First-principles data

1. CsV3O6(SeO3)(TeO3) [P63]: DFT (r2SCAN) density ρ 4.36 g/cm3, E_hull (compound itself excluded from the hull) -1 meV per atom, cohesive energy (E_coh) 4.98 eV/atom
2. Lu4YB2N2 [P-3m1]: DFT (r2SCAN) (remark: the magnetic order is undecided) net spin moment 0.15 Bohr magnetons per atom
3. RbLiGeF6 [F-43m]: DFT (r2SCAN) computed band gap 7.10 eV
4. KAlMo2O8 [P-3m1]: DFT (r2SCAN) formation enthalpy -2.44 eV/atom
5. Cs2MgH4 [I4/mmm]: r²SCAN+rVV10 formation enthalpy -0.36 eV/atom
6. O-form P2O5: r²SCAN+rVV10 (remark: without LO-TO splitting) ω_max(Γ) 1358 cm⁻¹
7. NiBeAs [F-43m]: DFT (r2SCAN) r2SCAN square-wire resistivity ρ (w = 8 nm, T = 300 K) 27.2 uOhm cm
8. Tl2ReNCl4 [P4mm]: an optimally tuned hybrid with spin-orbit coupling computed band gap 2.33 eV
9. NbPdZn2 [Fm-3m]: DFT (LDA) volume per atom 14.2 Å³/atom
10. alpha-GeSe [Pnma]: r²SCAN+rVV10 computed Kane energy parameter of the lowest vertical band-to-band transition 0.09 eV, computed optical absorption edge minus bandgap 0.51 eV
11. hexagonal PdTe: DFT (r2SCAN) density ρ 8.94 g/cm3, E_hull (compound itself excluded from the hull) 23 meV per atom, cohesive energy (E_coh) 3.54 eV/atom, DOS at the Fermi level 0.53 per eV per atom; vs experiment: density 9.18 g/cm³ (kotulskite, nickeline type), cohesive energy 626 kJ/mol (heats of formation)
12. LiSc2H3O2 [R3m]: r²SCAN, of the electrons alone, at long wavelengths refractive index (RI) 2.533, birefringence δ 0.283
13. ThZrP2 [R-3m]: DFT (r2SCAN) net spin moment 0.00 Bohr magnetons per atom
14. Pd3Bi2Se2 [C2/m]: DFT (r2SCAN) net spin moment 0.00 Bohr magnetons per atom
15. NaBO2 [P63/m]: DFT (r2SCAN) density ρ 2.10 g/cm3, cohesive energy (E_coh) 5.61 eV/atom; vs experiment: NaBO2 (hexagonal, R-3c): density 2.464 g/cm³
16. BiGeTe3 [R3m], non-spin-polarized: optB86b-vdW density ρ 7.18 g/cm3, DOS at the Fermi level 0.625 per eV per atom
17. RbPb2Cl5 [I4/mcm]: hybrid DFT (HSE06) computed band gap 4.70 eV; vs experiment: RbPb2Cl5 (monoclinic, P21/c): band gap 4.83 eV
18. RaCd2As2 [I4/mmm]: hybrid DFT (HSE06) computed band gap 0.60 eV
19. CsZnAuCl4 [C2]: r²SCAN+rVV10 density ρ 4.13 g/cm3, E_hull (compound itself excluded from the hull) 79 meV per atom, cohesive energy (E_coh) 3.01 eV/atom
20. Sc3SnB [Pm-3m]: r²SCAN+rVV10 net spin moment 0.00 Bohr magnetons per atom
21. BiTeBr [Pnma]: r²SCAN+rVV10 lowest optical phonon frequency 20 cm⁻¹, ω_max(Γ) with LO–TO splitting 155 cm⁻¹
22. LiCa2Si3 [Fmmm]: DFT (r2SCAN) width of the energy window where the principal components of Re ε differ in sign 0.06 eV, metric chroma (C*) 4, CIELAB lightness 70, redness (a*) -3, colour coordinate b* -3, lowest principal plasma energy 1.56 eV
23. β-SeO2: r²SCAN+rVV10 lowest optical phonon frequency 47 cm⁻¹, ω_max(Γ) with LO–TO splitting 956 cm⁻¹, total width of the hyperbolic bands 445 cm⁻¹, wavenumber of the lowest infrared-active vibration 150 cm⁻¹
24. Li2Mg5Hf10N16 [R-3m], wavelength: 633, thickness: 10: r²SCAN, from the optical spectrum plasma frequency of the Drude term 3.29 eV